Computed values

| Compound | System | Functional | Remark | Result |
|---|---|---|---|---|
| bare Cu(111) | F atom (bonded to Ta; F-Ta 1.88 Å; one of 4 alike) of intact adsorbed TaF5, coverage 1.14 per nm² | r2SCAN ΔSCF on r2SCAN+rVV10 geometries | not checked against measurements | core-level F 1s binding-energy shift (relative to F bonded to Ta in gaseous TaF5, 1.84 Å from its heavy neighbour, after adding the adsorbate-free surface's work function) -3.79 eV; initial-state part of the F 1s shift (relative to F bonded to Ta in gaseous TaF5, 1.84 Å from its heavy neighbour, after adding the adsorbate-free surface's work function) -1.01 eV; final-state (screening) part of the F 1s shift (relative to F bonded to Ta in gaseous TaF5, 1.84 Å from its heavy neighbour, after adding the adsorbate-free surface's work function) -2.78 eV |
| gas-phase reaction TiMe(NMe2)3 → TiMe(NMe2)2 + NMe2 | - | a collision-limit estimate on r2SCAN-D4//PBE0-D3(BJ) | not checked against measurements | log10 of an upper bound on the high-pressure rate constant in s⁻¹ (200 °C) -15.9; log10 of an upper bound on the high-pressure rate constant in s⁻¹ (300 °C) -9.5; log10 of an upper bound on the high-pressure rate constant in s⁻¹ (400 °C) -5.0 |
| amorphous WO3 slab with a surface OH density of 4.1 per nm², modeling the native oxide on tungsten | reaction O-H* + Hf(NEtMe)4 → O-Hf(NEtMe)3* + HNEtMe (Hf(NEtMe)4 = tetrakis(ethylmethylamido)hafnium), cell footprint 1.46 nm², gas pressure set to 10 Pa | transition-state theory on r2SCAN+rVV10 | this method missed its lab check on sticking probabilities; an upper limit; no saddle was found; one patch of a glass that a learned potential made | log10 of the reaction probability per collision (250 °C) 0.0 |
| monoclinic (P21/c) ZrO2 with Mn on 9.38% of the cation sites and compensating vacancies on 4.69% of the O sites | stress-free, one quasi-random Zr29Mn3O61 cell | LDA | the gap is narrow, which makes responses unsure | mean static permittivity (at fixed strain) 18.9; lowest principal static permittivity (at fixed strain) 16.5; middle principal static permittivity (at fixed strain) 19.6; highest principal static permittivity (at fixed strain) 20.7 |